Compound	Space group	System	Method	Result
copper (Cu)	Fm$\bar{3}$m	cleavage fracture on a (111) plane decorated with Nb_Cu substitutional defects, 4.52 Nb atoms/nm² (1 per 4 primitive surface cells), charge-neutral supercell, cleaved between atomic layers 2.06 Å apart	r2SCAN meta-GGA	tensile stress across the cleavage plane when rigidly opened by 0.25 Å 18.1 GPa; tensile stress across the cleavage plane when rigidly opened by 0.45 Å 22.0 GPa; tensile stress across the cleavage plane when rigidly opened by 0.5 Å 22.0 GPa; tensile stress across the cleavage plane when rigidly opened by 0.65 Å 21.2 GPa; tensile stress across the cleavage plane when rigidly opened by 0.9 Å 18.0 GPa; tensile stress across the cleavage plane when rigidly opened by 1.4 Å 10.6 GPa
aluminum (Al)	Fm$\bar{3}$m	cleavage fracture on a (111) plane decorated with Pd_Al substitutional defects, 3.63 Pd atoms/nm² (1 per 4 primitive surface cells), charge-neutral supercell, cleaved between atomic layers 2.30 Å apart	r2SCAN meta-GGA	tensile stress across the cleavage plane when rigidly opened by 0.25 Å 11.6 GPa; tensile stress across the cleavage plane when rigidly opened by 0.45 Å 14.0 GPa; tensile stress across the cleavage plane when rigidly opened by 0.65 Å 13.2 GPa; tensile stress across the cleavage plane when rigidly opened by 0.9 Å 10.4 GPa; tensile stress across the cleavage plane when rigidly opened by 1.4 Å 5.77 GPa; tensile stress across the cleavage plane when rigidly opened by 2.2 Å 2.39 GPa